| Formula | Case | Method | Mean length of its Si-Si bonds to the surface (before the kick) [Å] | Si-Cl bond length within the group (before the kick) [Å] | Initial net Bader charge of the group [e] |
|---|---|---|---|---|---|
| (2×1)-reconstructed Si(100) surface with each dimer bearing one H and one OH, the latter always on the same side of the row, and then 3.4 × 10¹⁴ cm⁻² of Cl put in place of OH | recoil ejection of SiCl from the surface, center-of-mass impulse on SiCl along the outward normal, with its Si atom 1.95 Å below the highest atom and 3 Si-Si bonds to the substrate, cell area 1.18 nm², T = 0 K | r2SCAN meta-GGA | 2.37 | 2.07 | -0.12 |